First-principles data

Crystal & Symmetry & System & Functional & Remark & Result \\
\hline
monoclinic zirconia & - & point defect Pt$_{Zr}$, most stable geometry for each charge state & r2SCAN meta-GGA & not checked against measurements & lowest eigenvalue of the elastic dipole tensor in charge state -2, with the Fermi level at the VBM (positive for lattice expansion) -1.2 eV; intermediate principal value of the elastic dipole tensor (positive = expansive) for charge state -2, Fermi level at the VBM 8.9 eV; most positive principal value of the elastic dipole tensor for charge state -2, Fermi level pinned at the VBM (positive for an expansive defect) 12.3 eV \\
NiSi (nickel monosilicide) & Pnma, no. 62 & vacancy-mediated Zn diffusion, Si sublattice, paired with V_Si, lattice parameters b < a < c, rich limits at the elemental references or the onset of spontaneous vacancy formation, other compounds not considered & PBEsol on r²SCAN geometries & the same calculation in r2SCAN missed its lab check; diffusion in real samples may be far faster & Ni-rich activation energy for diffusion via equilibrium vacancies 2.33 eV; Si-rich activation energy for diffusion via equilibrium vacancies 3.51 eV \\
wurtzite Al$_{0.67}$Sc$_{0.33}$N in which Be replaces 8.33% of the cations and O replaces 8.33% of the anions & - & fully relaxed Al$_{28}$Sc$_{16}$Be$_{4}$N$_{44}$O$_{4}$ supercell, one special quasi-random structure & r²SCAN+rVV10 & the same calculation in HSE06 missed its lab check & calculated bandgap energy (counting any defect levels) 3.35 eV \\
the gas-phase dissociation Si2H3 → SiHSiH + H & - & parent molecule: disilenyl radical & PBE0-D3(BJ)//ωB97X-D3(BJ) & not checked against measurements & bond cleavage energy at 0 K 2.14 eV \\
the gas-phase ion-pair formation e⁻ + SiF(OMe)3 → SiF(OMe)2⁺ + OCH3⁻ + e⁻ & - & - & B2GP-PLYP-D3(BJ)//ωB97X-D3(BJ) & not checked against measurements & thermodynamic threshold energy at 0 K 10.62 eV \\
decomposition of surface-bound Ru(C₂H₄)Cl₃ to surface-bound RuCl₃ and C₂H₄ on aluminum-terminated RuAl(100) & - & - & harmonic transition-state theory on RPBE//rev-vdW-DF2 & a bond is so stretched that an adsorbate may be little more than its pieces & log10 of the reverse rate constant in s⁻¹ at 300 °C, per site at unit coverages 6.9 \\
BN & F-43m & O on N's site next to a vacancy of B, charge -2, atom: O with 3 B at 1.52 Å, part of the defect & HSE06 ΔSCF on r²SCAN geometries & such values missed their lab check & O 1s binding energy minus that of oxygen substituting for nitrogen in charge state +1 -2.91 eV \\
Ti-substituted Pca2₁ Hf$_{0.5}$Zr$_{0.5}$O$_{2}$, 6.25% of cation sites & - & uniform switching through the tetragonal structure, (001) film, ε$_{biax}$ = -3%, one quasirandom Hf$_{15}$Zr$_{15}$Ti$_{2}$O$_{64}$ cell & r²SCAN+rVV10 & this method missed its lab check; real films switch at far lower fields & intrinsic E$_{c}$ from the steepest slope of the path (forward) 17.0 MV/cm; backward-switching intrinsic E$_{c}$, from the steepest gradient of the energy–polarization path 17.0 MV/cm \\
amorphous In-Ga-Zn-O (In:Ga:Zn = 2:1:2) & - & O atom (neighbours Ga at 1.84 Å (which has 3 O), In at 2.12 Å (4 O), In at 2.24 Å (6 O); 3.06 Å from the defect) at an O vacancy (charge +1; the missing O was bonded to 2 In, 1 Ga and 1 Zn; nearest metals Ga at 1.8 Å, Zn at 1.9 Å, In at 2.7 Å, In at 2.8 Å and Zn at 3.3 Å) & LAK on r²SCAN geometries & a learned potential made the glass; this form is never the stable one in HSE06 & N$_{s}$↑ − N$_{s}$↓ in the atom's PAW sphere 0.005 electrons; α minus β p-electron population in the atom's PAW sphere 0.057 electrons \\
gaseous Te(OH)(OMe) & - & name: hydroxo(methoxo)tellurium & ωB97M-V//ωB97X-D3(BJ) & not checked against measurements & IE_v 8.44 eV; adiabatic ionization energy (AIE) 8.13 eV; adiabatic electron affinity (EA_a) 1.08 eV; vertical detachment energy of the anion 2.76 eV \\
breakdown of Rh(CH$_{2}$CHCH$_{2}$)$_{3}$* into Rh(CH$_{2}$CHCH$_{2}$)$_{2}$* and CH$_{2}$CHCH$_{2}$* on an Rh(111) surface carrying a preadsorbed H layer of 12.7 atoms per nm² & - & lateral cell area: 1.57 nm² & RPBE//rev-vdW-DF2 & DFT didn't follow the whole path; the reactant is unbound in this method, so this means little & reaction barrier measured from the adsorbed reactant 0.42 eV \\
P(NMe2)3 adsorbed on hydroxylated α-Al2O3(0001), with 15.3 bridging OH per nm² & - & molecularly adsorbed at 0.73 per nm² & r²SCAN+rVV10 & - & slab deformation energy 0.05 eV; deformation energy of the adsorbate 0.03 eV; ΔE$_{int}$ of the deformed adsorbate and slab -0.94 eV; change in nonlocal dispersion energy on adsorption -0.49 eV \\
interstitial O at the Σ3 (112)[1-10] symmetric tilt grain boundary in fluorite CoSi2 & - & one solute atom per 1.04 nm² & RPBE & not checked against measurements & segregation energy of the most favorable segregation site, with respect to an interstitial site in bulk CoSi$_{2}$ (negative for binding) -1.29 eV \\
EtNH2 adsorbed on α-cristobalite SiO2(101) with 2.4 OSiMe3 and 2.4 OH per nm² & - & molecularly adsorbed at 0.61 per nm² & ωB97M-V//r²SCAN+rVV10 & not checked against measurements; distant slab atoms move, so it may depend on the cell's size; one of several forms of this termination & E$_{slab}$+ads − E$_{slab}$ − E$_{ads}$,free -0.85 eV \\
amorphous Al$_{2}$O$_{3}$ film on amorphous InGaZnO$_{4}$ & - & added C atom (bonded to 1 H at 1.09 Å and 3 O at 1.39 to 1.42 Å; 0.6 Å into the amorphous InGaZnO4 from the interface) at C on O's site with added H (charge +3; 0.3 Å into the amorphous InGaZnO4 from the interface) in a stack & HSE06 hybrid DFT & one small model of the interface; includes a wider rearrangement of the stack; atoms move off their sites; a lower structure may be missing & IAO partial charge on C in the ground state 0.48 e \\
the aqueous cleavage of the Ti-O bond of Ti(OH)3-OTi(OH)3 (a cluster model of TiO2) by HO2⁻ (keeping its O-O bond) & - & 3 further explicit waters, etchant at 1 mol/L, a path on which the metal first binds the new group & r²SCAN-D4/SMD//B3LYP-D4 & this method missed its lab check; includes the metal's uptake of water; the metal may hold too few waters; forms with a further bridge, which can be much lower, were left out & relative Gibbs energy of the pre-reactive complex (25 °C, separated reactants as zero) -50.7 kJ mol⁻¹; ΔG‡(TS1) vs. separated reactants (Ti–O formation, 25 °C) -25.4 kJ mol⁻¹; Gibbs free energy of the first intermediate (bond intact, new non-water ligand on the metal) relative to the separated reactants at 25 °C -33.6 kJ mol⁻¹; Gibbs energy ΔG of transition state 2 (transfer of hydrogen) relative to the infinitely separated reactants at 25 °C -42.1 kJ mol⁻¹; free energy of intermediate 2, with the bond unbroken and a new non-aqua ligand on the metal centre, relative to the isolated reactants at 25 °C -65.9 kJ mol⁻¹; ΔG(separated reactants → TS3, 25 °C) for Ti–O formation coupled with 2 H transfers -71.7 kJ mol⁻¹ \\
amorphous HfO2 with 6.7 OH per nm² & - & reaction O-[C6H11]* + HfCp(NMe2)3 → O-Hf(C5H5)(NMe2)2* + [C6H11]NMe2 (HfCp(NMe2)3 = (cyclopentadienyl)tris(dimethylamido)hafnium) at a full inhibitor layer of 3-hexyne (bound by hexyne + H* → C6H11*; 2.5 per nm²), less one molecule per cell,, 1.19 nm² cell, gas at 10 Pa & transition-state theory on rev-vdW-DF2//r²SCAN+rVV10 & not checked against measurements; an unconfirmed saddle; one patch of a glass that a learned potential made; with estimated vibrations & lg(r$_{net}$ / s⁻¹) per site, competing pathways excluded, T = 150 °C -12.9; lg(r$_{net}$ / s⁻¹) per site, competing pathways excluded, T = 250 °C -11.2; lg(r$_{net}$ / s⁻¹) per site, competing pathways excluded, T = 350 °C -10.0 \\
pristine Mo(110) & - & reaction Mo(PhEt)2 → C16H19Mo* + H* (by C-H scission; Mo(PhEt)2 = bis(ethylbenzene)molybdenum) at a full inhibitor layer of aniline (bound by aniline → C6H6N* + ½ H2; 2.6 per nm²), less one molecule per cell,, 1.54 nm² slab cell, gas phase at 10 Pa & transition-state theory on optB88-vdW//r²SCAN+rVV10 & not checked against measurements; a spectator ligand has slipped on or left its metal; with estimated vibrations & Arrhenius activation energy of the reaction from the adsorbed state at 250 °C 0.04 eV; decadic logarithm of the rate coefficient in s⁻¹ for reaction out of the adsorbed state at 250 °C 12.7; common logarithm of the rate coefficient for the reverse process (per second) at 250 °C 3.0 \\
nitrogen at the coincidence-lattice interface between the (001) faces of Mo and TiN & - & area per solute 0.79 nm², supercell with 8:9 surface cells, rotation angle 45°, in-plane strains in TiN of -0.7% and -0.7% & DFT (PBEsol) & the same calculation in r2SCAN missed its lab check; an idealized interface, with no sites tried inside the TiN & Rice-Wang change in work of separation per solute atom, solute on the TiN fracture surface (negative if embrittling) 2.47 eV \\
amorphous TiO2 with 4.1 OH per nm² & - & inhibitor layer of pyridine (bound by pyridine + H* → C5H6N*), 1.46 nm² cell & ωB97M-V//r²SCAN+rVV10 & r2SCAN+rVV10 missed its lab check on layers' densities and losses; one more molecule would fit; one patch of a glass that a learned potential made & full-layer coverage, until sites run out or further molecules gain over 0.5 eV less than the first 1.4 molecules per nm² \\
the reaction Al(CH3)* + H* → Al* + CH4* on Al/Ni-terminated NiAl(110) & - & - & harmonic transition-state theory on optB88-vdW//rev-vdW-DF2 & the same calculation in rev-vdW-DF2 missed its lab check on barriers & common logarithm of the rate constant of the forward reaction in s⁻¹ per site, at 200 °C and unit coverages -7.2; common logarithm of the rate constant of the forward reaction in s⁻¹ per site, at 300 °C and unit coverages -3.7; common logarithm of the rate constant of the forward reaction in s⁻¹ per site, at 400 °C and unit coverages -1.3; log10 of the reverse rate constant in s⁻¹ at 300 °C, per site at unit coverages 0.7 \\
HfCp2Cl2 adsorbed on amorphous Si3N4 with 4.3 NH2 and 4.3 NH per nm² & - & coverage 0.86 per nm², intact & r²SCAN+rVV10 & one small patch, and a learned potential made the glass; the surface is metastable, as it has a lower form & total Bader charge summed over the adsorbate atoms, net of nuclear charge -0.02 e; ΔE$_{vac}$ on adsorption 0.51 eV \\
lone iridium adatom at an A step on Ir(111) whose edge has magnesium in every second site & - & - & r²SCAN+rVV10 & this method missed its lab check on metal adatoms; the added element's arrangement is assumed; one such structure, met by chance & adsorption energy from the isolated gas-phase atom, surface-incorporated or rearranged configuration -8.185 eV \\
reaction RuOF4(g) + 2 H2O(g) → Ru(s) + 3/2 O2(g) + 4 HF(g) & - & - & optB88-vdW//rev-vdW-DF2 & this method missed its lab check, putting depositions too far uphill & electronic contribution to the reaction energy 2.79 eV; reaction free energy ΔG(T = 200 °C, p$_{i}$ = 1 bar for each gas) 1.06 eV; reaction free energy ΔG(T = 300 °C, p$_{i}$ = 1 bar for each gas) 0.73 eV; reaction free energy ΔG(T = 400 °C, p$_{i}$ = 1 bar for each gas) 0.40 eV \\